Computed values

formula	symmetry	method	remark	ω_max(Γ) [cm^-1]
CdIr₂Sn₂	P3̄m1, no. 164	HISS	without LO-TO splitting	204